First-principles data

| Formula | Space group | System | Functional | Computed energy band gap [eV] |
|---|---|---|---|---|
| cesium hexafluoroosmate(V) (CsOsF$_6$) | #166 | - | DD-RSH-CAM | 8.18 |
| Al$_2$PbRb$_2$Sn | #99 | in the unit cell of Rb$_2$In$_2$PbSn | HSE06 | 0.00 |